Q: What does DFT (r2SCAN) give for K2MgZrS4 [P2/m]?
A: The volume is 23.1 Å³/atom.

Task: estimate the hybrid DFT (HSE06) result for a (001)-oriented YNi4As2 surface [#136] (3.7 Å film) (remark: doubtful: it includes the strain energy of another functional's geometry).
Answer: surface energy γ 1.49 J/m²

Q: What does DFT (r2SCAN) give for BaPdSbO6 [#149]?
A: The formation energy per atom is -1.47 eV atom⁻¹.

Task: estimate the DFT (r2SCAN) result for a (001)-oriented Pb4SSe2Te surface [#12] (7.1 Å film) (remark: doubtful: the cell's symmetry or starting geometry may have kept it from a lower structure).
Answer: surface energy γ 0.61 J/m²

Q: What does HSEsol give for the (111) surface of Ni2As [Fm-3m] (12.5 Å film) (remark: doubtful: it includes the strain energy of another functional's geometry)?
A: The surface energy γ is 0.92 J/m².

Q: What does DFT (PBEsol) give for ScIn2Hf4N7 [C2/m]?
A: The electronic density of states near the Fermi level (within about 0.4 eV) is 0.172 states/eV per atom.

Task: estimate the PET-MAD-S 1.6+D3(BJ) (machine-learned potential) result for GaAl4As4Sb [I-4m2].
Answer: bulk modulus B_0 65 GPa

Task: estimate the rigid-ion Morse (force field) result for Al4Zr2TiO12 [R-3].
Answer: polycrystalline shear modulus in the Voigt-Reuss-Hill approximation 123.4 GPa, Young's modulus (Voigt–Reuss–Hill average) 317.3 GPa, elastic constant C11 447.4 GPa, elastic constant C12 174.3 GPa, elastic constant C13 156.2 GPa and elastic constant C33 369.6 GPa

Task: estimate the hybrid DFT (HSE06) result for Si substituting for Sn (site 3 of 3) in Sn3Ge4 [P-1] (1 in 12) (remark: doubtful: it includes the strain energy of another functional's geometry).
Answer: ΔE_sub 0.18 eV

Task: estimate the DFT (r2SCAN) result for Hf3Ta3Zr2V [#146] (remark: doubtful).
Answer: E_mix (ref. HfTaZr and HfTaV, both P3m1) 7.355 meV per atom

Q: What does DFT (r2SCAN) give for a neutral Se monovacancy (VSe) (6-fold site) in a sheet of Mg2Al2S2Se3 (36-atom cell)?
A: The thickness excluding van der Waals radii is 12.23 Å, the average outward breathing displacement of the defect's nearest neighbours is -0.054 Å and the largest displacement of a host atom is 0.058 Å.

Task: estimate the hybrid DFT (HSE06) result for GeSi3C [#166] (remark: doubtful: it includes the strain energy of another functional's geometry).
Answer: formation energy per atom 0.42 eV atom⁻¹

Q: What does HISS give for a (110)-oriented Ti5Zn4Al surface [#123] (7.9 Å film)?
A: The calculated band gap is 0.00 eV.

Task: estimate the HISS result for the (110) surface of TaMoNiAl [F-43m] (6.5 Å film).
Answer: calculated band gap 0.00 eV

Task: estimate the r2SCAN+rVV10 result for TiAl3-type Pd3In [#139].
Answer: electronic density of states near the Fermi level (within about 0.4 eV) 0.482 states/eV per atom

Task: estimate the DFT (r2SCAN) result for Ta substituting for Hf (9-fold site) in Hf3CuGa3 [C2/m] (8.33% Ta).
Answer: electronic density of states near the Fermi level (within about 0.4 eV) 0.512 states/eV per atom